Relaxed structures from a DFT study of the reaction O-SnBr3* + H2O → O-SnBr2(OH)* + HBr (co-reactant's ligand exchange; following O-H* + SnBr4 → O-SnBr3* + HBr; the grafted Sn is bonded to one O and two OH of the surface) on hydroxylated β-Ga2O3(010), with 5.8 terminal OH and 5.8 bridging OH per nm²

They can include metastable forms and reference structures, such as a clean host or a free molecule. Learned potentials proposed many of the starting structures, and made any amorphous part.

A slab (Br3Ga48H31O88Sn), relaxed in r2SCAN+rVV10 with the first 64 atoms held:
171
Lattice="11.595 0 0 -2.9132 11.8541 0 0 0 27.5" pbc="T T F"
H 0.086 2.013 6
H 5.876 2.017 6.003
H 3.481 5.823 6.08
H 9.279 5.826 6.08
H 0.776 6.104 6.14
H 6.575 6.106 6.142
H 3.143 9.469 6.338
H 8.938 9.467 6.337
O 2.661 6.245 6.365
O 8.458 6.245 6.366
O -0.102 5.953 6.536
O 5.697 5.956 6.537
O 2.764 10.25 6.752
O 8.56 10.249 6.751
O -0.211 1.915 6.909
O 5.583 1.913 6.912
H -0.789 7.461 7.334
H 5.008 7.463 7.335
H 4.661 0.448 7.402
H 10.461 0.448 7.402
H -1.98 11.414 7.382
H 3.818 11.414 7.382
H 4.384 3.201 7.571
H 10.173 3.206 7.567
Ga 0.117 4.928 8.009
Ga 5.914 4.929 8.009
Ga 2.827 6.977 7.999
Ga 8.624 6.977 8
O 1.466 0.061 8.066
O 7.263 0.061 8.067
O -1.32 7.886 8.054
O 4.477 7.888 8.054
O 1.3 11.826 8.139
O 7.098 11.827 8.137
O 1.547 3.789 8.156
O 7.344 3.789 8.156
O 4.306 3.982 8.152
O 10.102 3.982 8.155
O 1.374 8.075 8.207
O 7.172 8.075 8.207
Ga 1.709 9.922 8.244
Ga 7.506 9.922 8.243
Ga 1.116 1.959 8.26
Ga 6.912 1.959 8.261
Ga 2.921 4.041 9.534
Ga 8.717 4.042 9.535
Ga 4.236 1.048 9.645
Ga 10.034 1.049 9.644
O 2.686 2.036 9.598
O 8.483 2.036 9.598
O 0.06 5.902 9.586
O 5.857 5.903 9.587
O 2.857 5.961 9.554
O 8.654 5.961 9.555
Ga -0.029 7.827 9.558
Ga 5.768 7.827 9.558
O 0.17 9.835 9.603
O 5.967 9.835 9.604
Ga -1.381 10.825 9.586
Ga 4.416 10.825 9.586
O 2.834 9.941 9.747
O 8.632 9.941 9.747
O 0.026 1.931 9.768
O 5.823 1.93 9.769
O 4.156 3.985 11.05
O -1.292 7.885 11.038
O 4.508 7.874 11.045
O 1.541 3.849 11.131
O 7.338 3.854 11.136
O 9.942 3.98 11.055
Ga -0.04 4.838 11.07
Ga 5.767 4.854 11.094
Ga 2.895 7.009 11.058
Ga 8.7 7.003 11.072
O 1.329 8.017 11.135
O 7.128 8.008 11.137
O 10.069 0.047 11.186
O 4.276 0.05 11.188
Ga 1.326 1.872 11.22
Ga 7.125 1.874 11.217
Ga 1.546 9.995 11.21
Ga 7.347 9.992 11.211
O -1.401 11.819 11.154
O 4.393 11.815 11.156
Ga 2.987 4.045 12.554
Ga 8.773 4.05 12.58
O 0.042 5.902 12.569
O 5.841 5.889 12.622
O 2.813 5.963 12.572
O 8.616 5.968 12.592
Ga -0.129 7.824 12.564
Ga 5.683 7.806 12.562
O 0.091 9.815 12.639
O 5.891 9.79 12.645
Ga 4.351 1.07 12.727
Ga 10.145 1.064 12.731
O 0.168 1.918 12.741
O 5.965 1.931 12.743
O 2.776 2.067 12.662
O 8.566 2.058 12.651
O 2.707 9.938 12.742
O 8.508 9.941 12.738
Ga -1.48 10.82 12.71
Ga 4.323 10.803 12.705
O 4.271 4.027 14.03
O 10.057 4.001 14.025
O 4.397 7.846 14.036
O -1.413 7.87 14.016
Ga 0.044 4.887 14.087
Ga 2.791 7 14.081
Ga 8.616 6.957 14.14
O 1.236 7.969 14.136
O 10.063 0.02 14.243
Ga 7.224 1.887 14.231
O 1.604 3.895 14.16
O 7.431 3.918 14.182
Ga 5.871 4.893 14.18
O 7.06 7.951 14.15
Ga 1.434 9.977 14.221
Ga 7.251 9.96 14.227
O 4.276 0.054 14.259
Ga 1.396 1.89 14.265
O -1.427 11.831 14.264
O 4.366 11.812 14.252
Ga 3.122 4.017 15.478
Ga 5.566 7.844 15.499
Ga -0.294 7.864 15.528
O 5.831 2.037 15.624
O 8.59 2.127 15.598
O 2.798 2.183 15.649
Ga 8.968 3.983 15.576
O 2.763 5.899 15.582
O 0.094 5.966 15.584
O 0.051 9.713 15.58
O 5.824 9.68 15.595
O 0.03 1.945 15.657
O 8.667 5.897 15.671
O 5.839 5.953 15.703
O 2.74 9.862 15.725
O 8.546 9.894 15.723
Ga 10.015 1 15.819
Ga 4.24 1.056 15.818
Ga -1.403 10.806 15.815
Ga 4.378 10.794 15.803
H -0.088 2.754 16.201
H -0.356 5.476 16.314
H 3.152 6.391 16.335
H 9.168 6.402 16.376
H 6.273 2.239 16.465
H 2.204 10.241 16.455
H 8.01 10.257 16.467
O 10.401 4.019 16.822
O 4.355 7.409 17.048
O -1.287 7.511 17.037
O 4.126 4.249 17.117
O 4.47 0.057 17.303
O 7.308 11.816 17.278
O -1.211 11.554 17.436
O 4.499 11.592 17.408
H -1.671 8.259 17.502
H 0.883 0.11 17.741
H 10.125 4.049 17.744
Sn 5.568 5.719 17.726
H 4.216 8.077 17.732
H 0.681 11.747 17.698
H 6.445 11.677 17.704
H 3.626 11.825 17.753
H 3.833 3.738 17.881
Br 7.267 3.807 18.049
Br 7.218 7.624 18.214
Br 4.434 5.649 19.967

A slab (Br3Ga48H31O88Sn), relaxed in r2SCAN+rVV10 with the first 64 atoms held:
171
Lattice="11.595 0 0 -2.9132 11.8541 0 0 0 27.5" pbc="T T F"
H 0.086 2.013 6
H 5.876 2.017 6.003
H 3.481 5.823 6.08
H 9.279 5.826 6.08
H 0.776 6.104 6.14
H 6.575 6.106 6.142
H 3.143 9.469 6.338
H 8.938 9.467 6.337
O 2.661 6.245 6.365
O 8.458 6.245 6.366
O -0.102 5.953 6.536
O 5.697 5.956 6.537
O 2.764 10.25 6.752
O 8.56 10.249 6.751
O -0.211 1.915 6.909
O 5.583 1.913 6.912
H -0.789 7.461 7.334
H 5.008 7.463 7.335
H 4.661 0.448 7.402
H 10.461 0.448 7.402
H -1.98 11.414 7.382
H 3.818 11.414 7.382
H 4.384 3.201 7.571
H 10.173 3.206 7.567
Ga 0.117 4.928 8.009
Ga 5.914 4.929 8.009
Ga 2.827 6.977 7.999
Ga 8.624 6.977 8
O 1.466 0.061 8.066
O 7.263 0.061 8.067
O -1.32 7.886 8.054
O 4.477 7.888 8.054
O 1.3 11.826 8.139
O 7.098 11.827 8.137
O 1.547 3.789 8.156
O 7.344 3.789 8.156
O 4.306 3.982 8.152
O 10.102 3.982 8.155
O 1.374 8.075 8.207
O 7.172 8.075 8.207
Ga 1.709 9.922 8.244
Ga 7.506 9.922 8.243
Ga 1.116 1.959 8.26
Ga 6.912 1.959 8.261
Ga 2.921 4.041 9.534
Ga 8.717 4.042 9.535
Ga 4.236 1.048 9.645
Ga 10.034 1.049 9.644
O 2.686 2.036 9.598
O 8.483 2.036 9.598
O 0.06 5.902 9.586
O 5.857 5.903 9.587
O 2.857 5.961 9.554
O 8.654 5.961 9.555
Ga -0.029 7.827 9.558
Ga 5.768 7.827 9.558
O 0.17 9.835 9.603
O 5.967 9.835 9.604
Ga -1.381 10.825 9.586
Ga 4.416 10.825 9.586
O 2.834 9.941 9.747
O 8.632 9.941 9.747
O 0.026 1.931 9.768
O 5.823 1.93 9.769
O -1.296 7.875 11.04
O 4.513 7.88 11.049
O 1.543 3.849 11.132
O 7.34 3.853 11.134
O 4.151 3.979 11.05
O 9.946 3.985 11.056
Ga -0.033 4.839 11.069
Ga 5.761 4.846 11.081
Ga 2.904 7.007 11.066
Ga 8.692 6.993 11.087
O 1.329 8.012 11.134
O 7.127 8.005 11.141
O 4.272 0.045 11.183
O 10.075 0.048 11.188
Ga 1.328 1.874 11.217
Ga 7.129 1.873 11.216
Ga 1.548 9.99 11.206
Ga 7.344 9.986 11.208
O -1.405 11.818 11.152
O 4.397 11.818 11.152
O 2.775 2.056 12.644
Ga 2.991 4.05 12.571
Ga 8.778 4.054 12.569
O 0.047 5.891 12.577
O 5.839 5.889 12.597
O 2.821 5.969 12.583
O 8.618 5.97 12.622
Ga -0.127 7.81 12.553
Ga 5.679 7.807 12.588
O 0.087 9.8 12.644
O 5.896 9.801 12.642
Ga 4.353 1.069 12.718
Ga 10.152 1.059 12.732
O 5.97 1.921 12.744
O 8.578 2.059 12.653
O 2.707 9.946 12.732
O 8.501 9.935 12.736
Ga -1.486 10.806 12.697
Ga 4.325 10.807 12.701
O 0.17 1.93 12.751
O 4.282 3.979 14.019
O 10.069 4.003 14.04
O -1.407 7.838 14.029
O 4.397 7.879 14.036
Ga 0.076 4.856 14.085
Ga 5.857 4.883 14.133
Ga 2.815 6.992 14.11
O 1.247 7.972 14.13
O 4.272 0.048 14.243
Ga 1.445 1.888 14.231
Ga 7.23 1.881 14.232
O 1.639 3.895 14.155
O 7.417 3.893 14.153
Ga 8.59 6.969 14.184
O 7.026 7.939 14.173
Ga 1.44 9.984 14.21
Ga 7.222 9.961 14.219
O -1.413 11.811 14.248
O 4.401 11.817 14.245
O 10.103 0.039 14.265
Ga 3.175 4.021 15.541
Ga 8.907 4.012 15.511
Ga -0.24 7.849 15.47
O 2.822 2.155 15.615
O 8.646 2.169 15.612
O 2.806 5.924 15.611
O 0.125 5.968 15.573
Ga 5.487 7.856 15.589
O 0.055 9.692 15.622
O 5.852 9.719 15.593
O 8.604 9.787 15.623
O 0.12 1.996 15.721
O 5.915 1.957 15.725
O 5.845 5.939 15.653
O 8.652 5.908 15.706
O 2.733 9.913 15.685
Ga 4.265 1.043 15.809
Ga 10.081 1.043 15.823
Ga -1.414 10.787 15.793
Ga 4.387 10.788 15.803
H -0.245 5.481 16.337
H 3.293 6.437 16.323
H 5.334 5.449 16.358
H 6.469 1.637 16.468
H 0.672 1.708 16.471
H 8.118 9.744 16.463
H 2.197 10.193 16.453
O 4.198 7.709 16.927
O 4.189 4.344 17.041
O 10.14 4.446 17.039
O -1.209 7.608 17.12
O 4.373 0.033 17.305
O -1.439 11.734 17.33
O 4.401 11.844 17.279
O 10.236 0.151 17.376
H 4.616 3.593 17.461
H 10.277 3.791 17.736
Sn 8.939 6.147 17.729
H -2.33 11.714 17.718
H 0.584 11.812 17.714
H 9.358 0.006 17.76
H 4.583 7.464 17.774
H 3.594 11.717 17.797
H -0.945 8.154 17.871
Br 7.279 8.054 18.126
Br 7.282 4.228 18.199
Br -1.487 6.138 19.956

A slab (Br3Ga48H31O88Sn), relaxed in r2SCAN+rVV10 with the first 64 atoms held:
171
Lattice="11.595 0 0 -2.9132 11.8541 0 0 0 27.5" pbc="T T F"
H 0.086 2.013 6
H 5.876 2.017 6.003
H 3.481 5.823 6.08
H 9.279 5.826 6.08
H 0.776 6.104 6.14
H 6.575 6.106 6.142
H 3.143 9.469 6.338
H 8.938 9.467 6.337
O 2.661 6.245 6.365
O 8.458 6.245 6.366
O -0.102 5.953 6.536
O 5.697 5.956 6.537
O 2.764 10.25 6.752
O 8.56 10.249 6.751
O -0.211 1.915 6.909
O 5.583 1.913 6.912
H -0.789 7.461 7.334
H 5.008 7.463 7.335
H 4.661 0.448 7.402
H 10.461 0.448 7.402
H -1.98 11.414 7.382
H 3.818 11.414 7.382
H 4.384 3.201 7.571
H 10.173 3.206 7.567
Ga 0.117 4.928 8.009
Ga 5.914 4.929 8.009
Ga 2.827 6.977 7.999
Ga 8.624 6.977 8
O 1.466 0.061 8.066
O 7.263 0.061 8.067
O -1.32 7.886 8.054
O 4.477 7.888 8.054
O 1.3 11.826 8.139
O 7.098 11.827 8.137
O 1.547 3.789 8.156
O 7.344 3.789 8.156
O 4.306 3.982 8.152
O 10.102 3.982 8.155
O 1.374 8.075 8.207
O 7.172 8.075 8.207
Ga 1.709 9.922 8.244
Ga 7.506 9.922 8.243
Ga 1.116 1.959 8.26
Ga 6.912 1.959 8.261
Ga 2.921 4.041 9.534
Ga 8.717 4.042 9.535
Ga 4.236 1.048 9.645
Ga 10.034 1.049 9.644
O 2.686 2.036 9.598
O 8.483 2.036 9.598
O 0.06 5.902 9.586
O 5.857 5.903 9.587
O 2.857 5.961 9.554
O 8.654 5.961 9.555
Ga -0.029 7.827 9.558
Ga 5.768 7.827 9.558
O 0.17 9.835 9.603
O 5.967 9.835 9.604
Ga -1.381 10.825 9.586
Ga 4.416 10.825 9.586
O 2.834 9.941 9.747
O 8.632 9.941 9.747
O 0.026 1.931 9.768
O 5.823 1.93 9.769
O 4.15 3.977 11.046
O -1.295 7.875 11.041
O 4.511 7.881 11.047
O 1.541 3.849 11.127
O 7.341 3.849 11.134
O 9.946 3.984 11.054
Ga -0.035 4.838 11.067
Ga 5.762 4.839 11.071
Ga 2.904 7.006 11.07
Ga 8.692 6.992 11.088
O 1.332 8.014 11.136
O 7.126 8.006 11.139
O 4.273 0.048 11.187
O 10.075 0.047 11.187
Ga 1.33 1.87 11.213
Ga 7.129 1.868 11.221
Ga 1.553 9.994 11.213
Ga 7.343 9.986 11.206
O -1.405 11.815 11.152
O 4.399 11.814 11.157
O 2.772 2.056 12.642
Ga 2.982 4.049 12.558
Ga 8.778 4.047 12.568
O 0.048 5.897 12.571
O 5.842 5.89 12.578
O 2.819 5.968 12.589
O 8.62 5.965 12.622
Ga -0.121 7.814 12.552
Ga 5.678 7.809 12.582
O 5.892 9.801 12.644
Ga 4.356 1.072 12.726
Ga 10.148 1.056 12.734
O 0.163 1.932 12.741
O 5.978 1.914 12.746
O 8.578 2.059 12.659
O 0.093 9.796 12.65
O 8.502 9.932 12.731
O 2.71 9.953 12.744
Ga -1.482 10.799 12.695
Ga 4.326 10.818 12.72
O 4.278 3.991 14.003
O 10.074 4.008 14.034
O -1.397 7.831 14.03
O 4.4 7.852 14.041
O 1.636 3.903 14.139
Ga 0.075 4.865 14.079
Ga 5.861 4.881 14.101
Ga 2.818 6.968 14.133
O 1.264 7.967 14.148
Ga 1.419 1.882 14.22
O 7.418 3.892 14.162
Ga 8.598 6.964 14.184
O 7.035 7.931 14.159
Ga 1.454 9.992 14.23
Ga 7.229 9.958 14.214
O -1.425 11.807 14.242
O 10.093 0.037 14.266
O 4.264 0.057 14.254
Ga 7.23 1.876 14.261
O 4.389 11.82 14.274
Ga 3.168 3.995 15.506
Ga 8.928 4.013 15.509
Ga -0.229 7.852 15.47
O 2.762 2.149 15.611
O 8.646 2.178 15.624
O 5.883 5.937 15.623
O 0.14 5.966 15.574
Ga 5.51 7.853 15.574
O 0.054 9.695 15.618
O 5.862 9.705 15.578
O 8.608 9.779 15.62
O 0.091 2.008 15.704
O 5.85 1.962 15.652
O 2.832 5.891 15.651
O 8.672 5.908 15.712
O 2.734 9.943 15.712
Ga 10.064 1.031 15.835
Ga 4.22 1.053 15.823
Ga -1.415 10.789 15.791
Ga 4.405 10.785 15.837
H 5.892 2.69 16.295
H -0.231 5.477 16.336
H 3.351 6.406 16.346
H 5.434 5.446 16.352
H 0.651 1.737 16.454
H 8.112 9.774 16.456
H 2.209 10.264 16.476
O 4.418 4.034 16.887
O 4.23 7.648 16.914
O 10.15 4.442 17.046
O -1.184 7.604 17.126
O 4.369 0.035 17.301
O -1.435 11.718 17.335
O 10.284 0.144 17.38
O 4.618 11.587 17.427
H 6.732 0.176 17.732
H 10.276 3.782 17.739
Sn 8.962 6.152 17.735
H -2.339 11.725 17.698
H 0.588 11.792 17.722
H 6.49 11.803 17.748
H 4.115 4.01 17.798
H 4.593 7.656 17.803
H -0.96 8.194 17.856
Br 7.309 8.065 18.139
Br 7.285 4.256 18.231
Br -1.454 6.129 19.959

A slab (Br3Ga48H31O88Sn), relaxed in r2SCAN+rVV10 with the first 64 atoms held:
171
Lattice="11.595 0 0 -2.9132 11.8541 0 0 0 27.5" pbc="T T F"
H 0.086 2.013 6
H 5.876 2.017 6.003
H 3.481 5.823 6.08
H 9.279 5.826 6.08
H 0.776 6.104 6.14
H 6.575 6.106 6.142
H 3.143 9.469 6.338
H 8.938 9.467 6.337
O 2.661 6.245 6.366
O 8.458 6.245 6.366
O -0.102 5.953 6.536
O 5.697 5.956 6.538
O 2.764 10.25 6.752
O 8.56 10.249 6.75
O -0.211 1.915 6.909
O 5.583 1.913 6.912
H -0.789 7.461 7.334
H 5.008 7.463 7.335
H 4.661 0.448 7.402
H 10.461 0.448 7.402
H -1.98 11.414 7.382
H 3.818 11.414 7.382
H 4.384 3.201 7.571
H 10.173 3.206 7.567
Ga 0.117 4.928 8.009
Ga 5.914 4.929 8.009
Ga 2.827 6.977 7.999
Ga 8.624 6.977 8
O 1.466 0.061 8.066
O 7.262 0.062 8.067
O -1.32 7.886 8.054
O 4.476 7.888 8.054
O 1.3 11.826 8.138
O 7.098 11.827 8.137
O 1.547 3.789 8.156
O 7.344 3.789 8.156
O 4.306 3.982 8.152
O 10.102 3.982 8.155
O 1.374 8.075 8.206
O 7.172 8.075 8.206
Ga 1.709 9.922 8.244
Ga 7.506 9.922 8.244
Ga 1.116 1.959 8.26
Ga 6.912 1.959 8.261
Ga 2.921 4.041 9.534
Ga 8.717 4.042 9.535
Ga 4.236 1.048 9.644
Ga 10.034 1.049 9.644
O 2.686 2.036 9.598
O 8.483 2.036 9.598
O 0.06 5.902 9.586
O 5.857 5.903 9.587
O 2.857 5.961 9.554
O 8.654 5.961 9.554
Ga -0.03 7.827 9.558
Ga 5.768 7.827 9.558
O 0.17 9.834 9.603
O 5.967 9.835 9.604
Ga -1.381 10.825 9.586
Ga 4.416 10.825 9.586
O 2.834 9.941 9.747
O 8.632 9.941 9.747
O 0.026 1.931 9.768
O 5.823 1.93 9.769
O 4.156 3.985 11.05
O -1.292 7.885 11.038
O 4.508 7.874 11.045
O 1.541 3.849 11.132
O 7.338 3.854 11.136
O 9.942 3.98 11.055
Ga -0.04 4.838 11.069
Ga 5.767 4.854 11.094
Ga 2.895 7.009 11.058
Ga 8.699 7.003 11.072
O 1.329 8.017 11.136
O 7.128 8.008 11.137
O 10.07 0.047 11.186
O 4.276 0.05 11.188
Ga 1.326 1.871 11.22
Ga 7.125 1.874 11.216
Ga 1.546 9.995 11.21
Ga 7.346 9.992 11.211
O -1.401 11.819 11.154
O 4.393 11.814 11.155
Ga 2.987 4.045 12.554
Ga 8.773 4.05 12.579
O 0.043 5.902 12.569
O 5.841 5.889 12.622
O 2.813 5.963 12.572
O 8.616 5.968 12.592
Ga -0.129 7.824 12.564
Ga 5.683 7.806 12.562
O 0.09 9.815 12.639
O 5.891 9.79 12.645
Ga 4.351 1.07 12.727
Ga 10.145 1.064 12.731
O 0.168 1.918 12.741
O 5.965 1.93 12.742
O 2.776 2.067 12.662
O 8.566 2.057 12.651
O 2.706 9.938 12.742
O 8.508 9.941 12.737
Ga -1.48 10.82 12.71
Ga 4.323 10.803 12.704
O 4.272 4.027 14.03
O 10.057 4 14.025
O 4.396 7.847 14.036
O -1.412 7.87 14.016
Ga 0.044 4.887 14.087
Ga 2.791 7 14.081
Ga 8.616 6.957 14.14
O 1.236 7.968 14.136
O 7.059 7.951 14.15
O 10.063 0.02 14.243
Ga 7.224 1.887 14.231
O 1.605 3.895 14.159
O 7.431 3.918 14.182
Ga 5.872 4.893 14.18
Ga 1.433 9.977 14.221
Ga 7.25 9.961 14.226
O 4.276 0.054 14.259
Ga 1.398 1.889 14.264
O -1.427 11.83 14.264
O 4.366 11.811 14.252
Ga 3.122 4.018 15.478
Ga 5.565 7.844 15.499
Ga -0.294 7.863 15.528
O 5.831 2.037 15.624
O 8.59 2.127 15.598
O 2.798 2.184 15.649
Ga 8.969 3.983 15.575
O 2.763 5.899 15.582
O 0.094 5.964 15.584
O 0.051 9.713 15.58
O 5.824 9.68 15.595
O 0.03 1.945 15.656
O 8.667 5.898 15.671
O 5.839 5.953 15.703
O 2.74 9.861 15.724
O 8.546 9.892 15.721
Ga 10.016 1.001 15.819
Ga 4.24 1.056 15.818
Ga -1.404 10.805 15.815
Ga 4.378 10.794 15.803
H -0.083 2.751 16.203
H -0.358 5.474 16.313
H 3.153 6.391 16.334
H 9.167 6.401 16.376
H 6.274 2.238 16.465
H 2.203 10.24 16.455
H 8.01 10.25 16.467
O 10.399 4.02 16.824
O 4.354 7.411 17.047
O -1.283 7.512 17.039
O 4.128 4.25 17.116
O 4.469 0.055 17.302
O 7.308 11.819 17.28
O -1.215 11.549 17.437
O 4.498 11.593 17.408
H -1.663 8.261 17.506
H 0.878 0.103 17.742
H 10.12 4.055 17.744
Sn 5.568 5.72 17.725
H 4.214 8.078 17.731
H 0.68 11.747 17.698
H 6.446 11.68 17.706
H 3.624 11.825 17.752
H 3.828 3.747 17.884
Br 7.264 3.808 18.049
Br 7.219 7.624 18.212
Br 4.43 5.651 19.965

A slab (Br3Ga48H33O89Sn), relaxed in r2SCAN+rVV10 with the first 64 atoms held:
174
Lattice="11.595 0 0 -2.9132 11.8541 0 0 0 30" pbc="T T F"
H 0.086 2.013 6
H 5.876 2.017 6.003
H 3.481 5.823 6.08
H 9.279 5.826 6.08
H 0.776 6.104 6.14
H 6.575 6.106 6.142
H 3.143 9.469 6.338
H 8.938 9.467 6.337
O 2.661 6.245 6.365
O 8.458 6.245 6.366
O -0.102 5.953 6.536
O 5.697 5.956 6.537
O 2.764 10.25 6.752
O 8.56 10.249 6.75
O -0.211 1.915 6.909
O 5.583 1.913 6.912
H -0.789 7.461 7.335
H 5.008 7.463 7.335
H 4.661 0.448 7.402
H 10.461 0.448 7.402
H -1.98 11.414 7.382
H 3.818 11.414 7.382
H 4.384 3.201 7.571
H 10.173 3.206 7.567
Ga 0.117 4.928 8.009
Ga 5.914 4.929 8.009
Ga 2.827 6.977 7.999
Ga 8.624 6.977 8
O 1.466 0.061 8.066
O 7.263 0.061 8.067
O -1.32 7.886 8.054
O 4.477 7.888 8.054
O 1.3 11.826 8.139
O 7.098 11.827 8.137
O 1.547 3.789 8.156
O 7.344 3.789 8.156
O 4.306 3.982 8.152
O 10.102 3.982 8.155
O 1.374 8.075 8.207
O 7.172 8.075 8.207
Ga 1.709 9.922 8.244
Ga 7.506 9.922 8.243
Ga 1.116 1.959 8.26
Ga 6.912 1.959 8.261
Ga 2.921 4.041 9.534
Ga 8.717 4.042 9.535
Ga 4.236 1.048 9.645
Ga 10.034 1.049 9.644
O 2.686 2.036 9.598
O 8.483 2.036 9.598
O 0.06 5.902 9.586
O 5.857 5.903 9.587
O 2.857 5.961 9.554
O 8.654 5.961 9.555
Ga -0.029 7.827 9.558
Ga 5.768 7.827 9.558
O 0.17 9.835 9.603
O 5.967 9.835 9.604
Ga -1.381 10.825 9.586
Ga 4.416 10.825 9.586
O 2.834 9.941 9.747
O 8.632 9.941 9.747
O 0.026 1.931 9.768
O 5.823 1.93 9.769
O 4.156 3.984 11.05
O -1.293 7.885 11.038
O 4.509 7.875 11.045
O 1.541 3.849 11.131
O 7.339 3.853 11.137
O 9.942 3.979 11.056
Ga -0.04 4.837 11.069
Ga 5.767 4.853 11.093
Ga 2.895 7.01 11.058
Ga 8.699 7.001 11.074
O 1.328 8.018 11.135
O 7.128 8.008 11.138
O 10.07 0.046 11.185
O 4.275 0.051 11.189
Ga 1.327 1.872 11.22
Ga 7.126 1.874 11.216
Ga 1.544 9.995 11.208
Ga 7.347 9.99 11.211
O -1.402 11.819 11.153
O 4.394 11.815 11.155
Ga 2.988 4.048 12.554
Ga 8.775 4.049 12.582
O 0.038 5.901 12.568
O 5.843 5.889 12.619
O 2.811 5.965 12.571
O 8.617 5.968 12.596
Ga -0.131 7.823 12.565
Ga 5.683 7.805 12.564
O 0.089 9.817 12.639
O 5.891 9.791 12.649
Ga 4.351 1.07 12.728
Ga 10.147 1.061 12.729
O 0.169 1.917 12.741
O 5.968 1.925 12.742
O 2.777 2.067 12.662
O 8.568 2.053 12.651
O 2.705 9.942 12.74
O 8.508 9.941 12.739
Ga -1.482 10.821 12.71
Ga 4.323 10.802 12.702
O 4.272 4.03 14.028
O 10.057 3.994 14.029
O 4.394 7.848 14.032
O -1.414 7.874 14.018
Ga 0.041 4.886 14.086
Ga 2.788 7 14.082
Ga 8.614 6.959 14.144
O 1.232 7.968 14.129
O 10.064 0.014 14.241
Ga 7.227 1.889 14.23
O 1.605 3.9 14.158
O 7.435 3.912 14.179
Ga 5.876 4.891 14.175
O 7.057 7.954 14.154
Ga 1.428 9.978 14.216
Ga 7.251 9.953 14.23
O 4.277 0.055 14.264
Ga 1.401 1.893 14.263
O -1.426 11.831 14.264
O 4.365 11.809 14.258
Ga 3.121 4.029 15.478
Ga 5.546 7.833 15.507
Ga -0.29 7.863 15.528
O 5.832 2.032 15.614
O 8.591 2.12 15.6
O 2.796 2.192 15.646
Ga 8.967 3.982 15.582
O 2.772 5.911 15.59
O 0.099 5.965 15.58
O 0.058 9.714 15.585
O 5.828 9.674 15.612
O 0.038 1.944 15.658
O 5.873 5.944 15.694
O 8.681 5.898 15.672
O 2.75 9.832 15.7
O 8.553 9.894 15.724
Ga 10.025 1.003 15.808
Ga 4.234 1.065 15.818
Ga -1.397 10.809 15.817
Ga 4.377 10.777 15.788
H -0.089 2.756 16.199
H -0.346 5.478 16.313
H 3.205 6.409 16.323
H 6.232 2.339 16.445
H 9.18 6.403 16.377
H 2.22 10.144 16.461
H 8.015 10.229 16.477
O 10.408 4.01 16.821
O 4.383 7.387 17.044
O -1.279 7.507 17.038
O 4.137 4.241 17.11
O 4.501 0.099 17.317
O 7.294 11.837 17.286
O -1.195 11.566 17.431
H -1.653 8.252 17.516
O 4.42 11.512 17.451
H 6.463 0.031 17.672
H 0.911 0.15 17.727
H 10.137 4.043 17.743
Sn 5.557 5.735 17.718
H 6.434 11.73 17.717
H 0.724 11.771 17.728
H 4.228 8.096 17.752
H 3.828 3.75 17.882
Br 7.268 3.806 18.015
Br 7.261 7.589 18.274
H 4.305 10.095 18.47
O 4.104 9.21 18.859
H 4.812 9.024 19.486
Br 4.463 5.603 19.98
